aqueous cleavage of the Si-O bond of a SiF-O corner of the Si4O6 cage, with H on the other corners (cluster model of SiO2), by H3PO4, 3 further explicit waters, etchant at 1 mol/L, associative path by ωB97M-V/SMD//B3LYP-D4 (remark: this method missed its lab check) -> relative free energy ΔG of the adduct IM1 at 25 °C (separated reactants taken as zero) 16.7 kJ/mol
the aqueous cleavage of the Ga-O bond of Ga(OH)2(H2O)-OSn(OH)3 (a cluster model of an oxide of In, Ga, Zn or Sn, such as IGZO or ITO) by HF2⁻, 3 further explicit waters, etchant at 1 mol/L, a path on which the metal first binds the new group by LC-ωPBE-D3(BJ)/SMD//B3LYP-D4 (remark: this method missed its lab check; includes the metal's uptake of water; the metal may hold too few waters; forms with a further bridge, which can be much lower, were left out) -> G_rel of the 1st intermediate (intact bond, new metal-bound group other than H2O, T = 25 °C, referenced to separated reactants) -74.4 kJ/mol, Gibbs free energy ΔG at 25 °C of the second transition state, in which the Ga–F bond forms and hydrogen is transferred, referenced to infinitely separated reactants -72.4 kJ/mol, G_rel of intermediate 2 after coordination of a new non-water ligand to the metal and before bond cleavage (25 °C, reference: separated reactants) -97.3 kJ/mol, TS3 free energy vs. free reactants (Ga-O bond rupture, 25 °C) -62.8 kJ/mol
oxidation of the Si–Sn bond in the SiGeSn cluster model SiH3-SnH3 by HO2⁻ in water, 3 further explicit waters, etchant at 1 mol/L, multistep oxidation by ωB97M-V/SMD//B3LYP-D4 (remark: this method missed its lab check) -> relative free energy ΔG of the adduct IM1 at 25 °C (separated reactants taken as zero) 18.3 kJ/mol, relative Gibbs energy ΔG of INT2 (bond cleaved, incoming group bound to the central atom, 25 °C, separated reactants as zero) -8.7 kJ/mol, Gibbs free energy of TS3 relative to separated reactants, Sn-O bond formation with O-O cleavage, at 25 °C 27.0 kJ/mol
hydrolytic cleavage of the Si–O bond in aqueous Si(OH)F2-OH, 3 further explicit waters, in pure water, associative path by ωB97M-V/C-PCM//B3LYP-D4 (remark: this method missed its lab check) -> relative free energy ΔG of the adduct IM1 at 25 °C (separated reactants taken as zero) 20.0 kJ/mol, Gibbs free energy of the second transition state (H transfer) relative to the separated reactants at 25 °C 32.9 kJ/mol, Gibbs free energy of the second intermediate (adduct) relative to the separated reactants at 25 °C 38.6 kJ/mol, ΔG(separated reactants → H-transfer TS3) at 25 °C 32.9 kJ/mol, Int3 adduct free energy vs. free reactants (25 °C) 20.6 kJ/mol
aqueous-phase Si–O bond scission in the SiO2 cluster model SiF3-OSiH3 by HF in the presence of H3PO4, 3 further explicit waters, etchant at 1 mol/L, its parts already together, associative path by ωB97M-V/SMD//B3LYP-D4 (remark: this method missed its lab check) -> relative free energy ΔG of the adduct IM1 at 25 °C (separated reactants taken as zero) -2.8 kJ/mol